PbTaNO₂ (P4mm) / HSE06 / ΔE_f: -1.58 eV/atom
Pb₂Hg₂SSe₃ (R3m) / PET-OMat-S (machine-learned potential) / ΔE_f: -0.27 eV/atom
Y₂Co₅Sb₂ (P4/mmm) / MS-PBEl (remark: doubtful: it includes the strain energy of another functional's geometry) / ΔE_f: -0.15 eV/atom
ScYSe₃ (P2₁/m) / SevenNet-l3i5 (machine-learned potential) / ΔE_f: -1.75 eV/atom
LiAg₃HfTe₄ (P4̄3m) / PBEsol / ΔE_f: -0.45 eV/atom
SnGe₃ (P3m1) / PET-OMAD-S (machine-learned potential) / ΔE_f: 0.07 eV/atom
Sn₃InN (Pm3̄m) / r2SCAN / ΔE_f: 0.52 eV/atom
BiSb₃As₄Se₄ (Cm) / r²SCAN+rVV10 (remark: doubtful: it includes the strain energy of another functional's geometry) / ΔE_f: -0.11 eV/atom
IrCoSi4 (R-3m) / SCAN (remark: doubtful: it includes the strain energy of another functional's geometry) / ΔE_f: -0.50 eV/atom
CeFe₃B₂ (P6/mmm) / r2SCAN (remark: doubtful: it relaxed to a cell whose proportions differ from the given one's by over 8%) / ΔE_f: -0.16 eV/atom
TaMnRu₆ (P4/mmm) / r2SCAN (remark: doubtful) / ΔE_f: -0.05 eV/atom
TaTi2W3Al2 (C2) / r2SCAN / ΔE_f: -0.15 eV/atom
TiTaNb (P3m1) / LDA (remark: doubtful: it includes the strain energy of another functional's geometry) / ΔE_f: 0.02 eV/atom
Ge3Si4C5 (P3m1) / PBEsol / ΔE_f: 0.59 eV/atom
MgGaF₅ (P1̄) / LDA (remark: doubtful: it includes the strain energy of another functional's geometry) / ΔE_f: -3.03 eV/atom
Cu₂MoTe₄ (I4̄2m) / rev-vdW-DF2 / ΔE_f: -0.03 eV/atom
AlB2N2P (P3m1) / PET-MAD-S 1.6 (machine-learned potential) / ΔE_f: -0.72 eV/atom
Zr3Ga2 (P4/mbm) / MACE-MPA-0 (machine-learned potential) / ΔE_f: -0.55 eV/atom
InSn (P-6m2) / MS-PBEl / ΔE_f: 0.03 eV/atom
Ti₂CrIr₂NiGa₂ (P4̄m2) / BEEF-vdW / ΔE_f: -0.58 eV/atom
Ta₅NbC₃ (P31m) / optB86b-vdW / ΔE_f: -0.63 eV/atom
Hg₂Mg₂S₃Te (P4mm) / HSE06 (remark: doubtful: it includes the strain energy of another functional's geometry) / ΔE_f: -0.69 eV/atom
Zr₂Ru₃NiSi₂Ge (Amm2) / HSE06 / ΔE_f: -0.73 eV/atom
SrMg₅Ga₂ (Immm) / PBEsol / ΔE_f: -0.22 eV/atom
NbMoB₂ (Amm2) / HSE06 (remark: doubtful: it includes the strain energy of another functional's geometry) / ΔE_f: -0.75 eV/atom
MgYRh2Sn2 (P-3m1) / r2SCAN / ΔE_f: -0.72 eV/atom
β-NaC₂N₃ / GAM (remark: doubtful: it includes the strain energy of another functional's geometry) / ΔE_f: -0.06 eV/atom
RhBi₂ (C2/m) / HSE06 / ΔE_f: -0.29 eV/atom
H4MnNBr3 (P63) / PBEsol (remark: not the ground state) / ΔE_f: -0.73 eV/atom
InSnBi (Cm) / PET-OMat-S (machine-learned potential) / ΔE_f: 0.06 eV/atom
MgHf₃N (Pm3̄m) / r2SCAN / ΔE_f: -0.74 eV/atom
Y₂ZnIn (Fm3̄m) / PET-MAD-S 1.6 (machine-learned potential) / ΔE_f: -0.52 eV/atom